rhombohedral Ta6Zn7 [R-3m]
functional: HSE12s
density of states within about 0.4 eV of the Fermi level: 0.394 states/eV per atom